Simulation summary

Calculations on the copper metavanadate (101) surface [P-1] with DFT (r2SCAN) yield an adsorption energy of H on an anion of -0.69 eV.

With r2SCAN+rVV10, we obtain for the Cs3P2I9 (10-13) surface [P-3m1] a surface energy of 0.2 J/m².